Simulation summary

Crystal; Symmetry; Case; Method; Remark; Result
a-InGaZnO₄; -; "O atom (bonded to 2 In and 1 Ga; 3.06 Å from the defect) at an O vacancy (charge 0; the missing O was bonded to 1 In and 2 Ga; nearest metals Ga at 1.6 Å, Ga at 1.8 Å, In at 2.3 Å, Zn at 2.9 Å and Zn at 3.0 Å)"; HSE06 on r²SCAN geometries; "such values missed their lab check; a learned potential made the glass"; ¹⁷O NMR quadrupolar coupling parameter C_Q 4.62 MHz
N adatom on H-terminated Si(110), each top Si atom bearing one H; -; coverage 0.80 per nm²; r²SCAN+rVV10; "at best metastable, as a reacted form is lower in r2SCAN+rVV10; a bond of the surface opens"; minimum N-Si distance between adsorbate N and surface Si 1.67 Å
*SiI → *I + *Si on Mo(110), Si precoverage 16.9 atoms/nm²; -; 1.12 nm² cell; RPBE//rev-vdW-DF2; "not checked against measurements; the surface itself rearranges"; reaction energy relative to isolated adsorbed species, without coadsorbate interactions 0.09 eV
4H-SiC; P6₃mc; Ir interstitial defect (Irᵢ), net spin 1 μB at charge +2 and 0 μB at charge +1, in a metastable form at charge +1; DFT (r2SCAN); "one charge is never the lowest (negative U); a lower electronic state was found; such values missed their lab check"; "reorganization energy in charge state +2, from the optimized geometry of charge state +1 0.68 eV; SHR in charge state +2, from the geometry of charge state +1 30; ħω_eff, charge state q = +2, along the +2/+1 configuration coordinate 20 meV; reorganization energy in charge state +1, from the optimized geometry of charge state +2 0.61 eV; SHR in charge state +1, from the geometry of charge state +2 23; ħω_eff, charge state q = +1, along the +2/+1 configuration coordinate 23 meV"
α-Rh₂As; -; r2SCAN structure; r²SCAN+SOC + Boltzmann transport with a constant mean free path; the same calculation in r2SCAN missed its lab check; ordinary RH (295 K, B → 0) 2.77 ×10⁻¹⁰ m³/C
regular carbon-carbon bond close to the polar-face 4H-SiC/SiO₂ interface in model 4; -; 1.1 Å into the 4H-SiC from interface 1, the Si face, (0001), of 4H-SiC against SiO2, total charge 0, reaction: C-C + NH3 → C-NH2 + H-C; RPBE; "one path at one site in one model; not checked against measurements"; "ΔE‡ (forward) 3.15 eV; back-reaction barrier, Eb,rev 1.68 eV; reaction energy 1.47 eV"
Sc3MgRu2; P4/mmm; r2SCAN structure; r²SCAN+SOC; -; "product of bulk resistivity and electron mean free path for current along a, with constant mean free path 12.9 ×10⁻¹⁶ Ω m²; (ρ₀λ)_c, constant mean free path 11.5 ×10⁻¹⁶ Ω m²; resistivity scaling figure of merit ρλ (constant-λ approximation, from orientation-averaged σ) 12.4 ×10⁻¹⁶ Ω m²"
a free-standing (110) film of 4 cation layers cut from tetragonal (P42/nmc) ZrO2; -; indexed on a 3.6 × 3.6 × 5.2 Å cell, in-plane lattice relaxed, with areas as cut, bare, held to its symmetry; r²SCAN+rVV10; "not checked against measurements; keeps its phase only while its symmetry is held"; "average metal–oxygen bond distance for surface O bonded to 2 cations 2.04 Å; mean Bader charge qB of μ_2-O at the surface -1.27 e; average metal–oxygen bond distance for surface O bonded to 4 cations 2.23 Å; mean Bader charge qB of μ_4-O at the surface -1.34 e"
gas-phase dissociation ZnMe(vinyl) → Zn(vinyl) + CH3; -; -; B2GP-PLYP-D3(BJ)//ωB97X-D3(BJ); not checked against measurements; D_0 3.12 eV
wurtzite AlN; P6₃mc; vanadium substituting for Al, charge +2, no free-carrier scattering, 1e20 defects/cm³, averaged over directions; r²SCAN + T-matrix and Boltzmann transport; "this method missed its lab check on dopants that give free carriers; the defect's scattering is probably a little low"; "κ_lat(200 K) 355 W/(m K); κ_lat(400 K) 155 W/(m K); κ_lat(600 K) 102 W/(m K)"
surface reaction CH₃C(CH)NC(ads) + O(ads) → CH₃C(C)NC(ads) + OH(ads) on Ni(111); -; -; harmonic transition-state theory on optB88-vdW//rev-vdW-DF2; the same calculation in rev-vdW-DF2 missed its lab check on barriers; "log10(kf/s⁻¹) at 200 °C, per site at unit coverages 1.4; log10(kf/s⁻¹) at 300 °C, per site at unit coverages 3.5; log10(kf/s⁻¹) at 400 °C, per site at unit coverages 5.0; lg(k_rev/s⁻¹) at 300 °C, site-normalised, unit coverages 3.1"
amorphous InGaZnO_x (In/Ga/Zn molar ratio 1/3/6); -; "O atom (bonded to 1 In, 1 Ga and 1 Zn; 2.25 Å from the defect) at an O vacancy holding two H (charge +2; as one H on metal and a hydroxyl; the missing O was bonded to 1 Ga and 3 Zn; nearest metals Ga at 1.8 Å, Zn at 2.1 Å, Zn at 2.3 Å, Zn at 2.8 Å and Zn at 3.3 Å)"; LAK on r²SCAN geometries; "such values missed their lab check; a learned potential made the glass; the structure isn't a minimum in HSE06"; ¹⁷O NMR quadrupolar coupling parameter C_Q 3.51 MHz
N1 Ta2; P3̄1m; vacancy-assisted Ag migration, on Ta's site, paired with a vacancy of Ta, rich limits set by the pure elements or spontaneous vacancies, ignoring other compounds; PBEsol on r²SCAN geometries; "the same calculation in r2SCAN missed its lab check; diffusion in real samples may be far faster"; "Q with thermal equilibrium vacancies (Ta-rich limit) 6.44 eV; Q with thermal equilibrium vacancies (N-rich limit) 4.85 eV"
decomposition of surface-bound Ru(C₂H₅)Cl(CO)₃ to surface-bound Ru(C₂H₄)Cl(CO)₃ and hydrogen adatom on Ru(0001); -; -; harmonic transition-state theory on rev-vdW-DF2; "this method missed its lab check on barriers; a ligand is bound by another atom than usual; further bonds break past the saddle"; "lg(k_fwd/s⁻¹) at 200 °C 3.2; lg(k_fwd/s⁻¹) at 300 °C 4.8; lg(k_fwd/s⁻¹) at 400 °C 6.0; lg(k_rev/s⁻¹) at 300 °C, site-normalised, unit coverages -0.7"
gas-phase dissociative ionization e⁻ + dmap → (CH3)2NCH2CHCH3⁺ (rearranged) + O + 2 e⁻; -; parent molecule: 1-dimethylamino-2-propoxyl radical; r²SCAN-D4//ωB97X-D3(BJ); not checked against measurements; thermodynamic energy threshold E_thr at 0 K 9.17 eV
zinc-blende Ge₀.₅Si₀.₅; F4̄3m; Mg interstitial defect (Mgᵢ), ordered model, charge +2, no free-carrier scattering; PBEsol (partly with r²SCAN force constants) + T-matrix and Boltzmann transport; "the same calculation in r2SCAN missed its lab check on dopants that give free carriers; the real, disordered material conducts heat much less well"; "defect density threshold for 10% suppression of κph at T = 300 K 1.8e+19 cm⁻³; defect density threshold for 50% suppression of κph at T = 300 K 3e+20 cm⁻³"
NH₂* → NH* + H* step on the Ni-terminated δ-Ni₂Si(100) slab (axes b < a < c); -; -; rev-vdW-DF2; not checked against measurements; reaction energy relative to isolated adsorbed species, without coadsorbate interactions 0.62 eV
gas-phase reaction [Hf(nPr)4]2 → 2 Hf(nPr)4; -; -; ωB97M(2)//PBE0-D3(BJ); not checked against measurements; enthalpy change of dissociation at 298 K 78.5 kJ mol⁻¹
atomic H adsorbed on hydroxylated β-Ga2O3(010), with 5.8 terminal OH and 5.8 bridging OH per nm²; -; coverage 0.73 per nm²; r²SCAN+rVV10; "a self-trapped state could be lower; the gap nearly closes, so it's sensitive to the cell and method"; "q_ads (Bader, net) 0.63 e; adsorbate-induced shift of the vacuum level -0.75 eV; absolute Hirshfeld spin moment of the adsorbate 0.00 μB"
Si2 Ta1; P6₂22; Zn substituting for Si (ZnSi); DFT (r2SCAN); not checked against measurements; solution energy of Zn relative to bulk Zn and bulk Si 0.62 eV
amorphous SiO₂ with 4.1 OH/nm²; -; "bis(ethylcyclopentadienyl)ruthenium adsorbed on a full inhibitor layer of tris(dimethylamino)(methyl)silane (bound by SiMe(NMe2)3 + H* → SiC5H15N2* + C2H7N; 1.4 per nm²), less one molecule per cell,, 1.45 nm² cell"; HSE06-D3(BJ)//r²SCAN+rVV10; "not checked against measurements; one patch of a glass that a learned potential made; the slab has a lower form"; molecular E_ads, negative for exothermic adsorption -1.25 eV
the gas-phase dissociative electron attachment e⁻ + MoO(NMe2)2 → MoO(NMe2)⁻ + NMe2; -; -; r²SCAN-D4//ωB97X-D3(BJ); not checked against measurements; thermodynamic energy threshold E_thr at 0 K 2.45 eV
hexagonal GaN; -; vacancy on the Ga sublattice next to O substituting for N (VGa–ON), in its lowest form at each charge; hybrid DFT (HSE06); not checked against measurements; "ε(-1/-2) − E_VBM at ΔV/V = -1.5% (hydrostatic) 1.887 eV; ε(-1/-2) − E_VBM at ΔV/V = +1.5% (hydrostatic) 1.869 eV; Fermi level above EV at which the stable charge state changes between -1 and -2, with -2% biaxial strain in the (001) plane 1.871 eV; Fermi level above EV at which the stable charge state changes between -1 and -2, with +2% biaxial strain in the (001) plane 1.742 eV; (-1/-2) charge transition level above the VBM at -1% strain under uniaxial stress along [100], most favorable defect orientation 1.856 eV; (-1/-2) charge transition level above the VBM at +1% strain under uniaxial stress along [100], most favorable defect orientation 1.854 eV"
Ga_Mo in MoSi₂(101̄1) (hexagonal, Si termination, site depth 2.4 Å); -; -; BEEF-vdW on rescaled rev-vdW-DF2 geometries; "the same calculation in rev-vdW-DF2 missed its lab check on pure metals; metastable, as a structure with a displaced host atom lies lower"; "energy change on replacing one molybdenum atom with gallium drawn from gaseous GaH₃ less 3/2 H₂, the removed atom going to solid molybdenum 1.86 eV; segregation energy E_seg with respect to the same type of site at a depth of 4.6 Å (negative if this site is favoured) -0.78 eV"